formula, system, method, remark, "direct non-radiative multiphonon capture cross-section for holes at 300 K, defect initially in charge state 0 [cm²]", "direct non-radiative multiphonon capture cross-section for holes at 150 K, defect initially in charge state 0 [cm²]", "direct non-radiative multiphonon capture cross-section for holes at 450 K, defect initially in charge state 0 [cm²]", "hole capture coefficient C_p at 300 K by direct multiphonon capture, initial charge state 0 [cm³/s]", "E_a(σ_p) near 300 K, q = 0 before capture [eV]"
monoclinic HfO2, "interstitial F (F_i), total magnetization (μB): 2 for q = +1, 1 for q = 0, metastable minimum for q = +1", HSE06 + one-dimensional multiphonon theory, "the same atoms are lower as another defect; the host also self-traps holes; from an extrapolated curve; near or past the s-wave limit, so it only shows fast capture; such values missed their lab check badly, and real capture can be far faster", 1.3e-15, 2.2e-16, 2.9e-15, 8.4e-09, 0.06